First-principles data

Ba3Ta4O12 (Im-3m, no. 229) by r2SCAN meta-GGA -> volume 13.9 Å³ per atom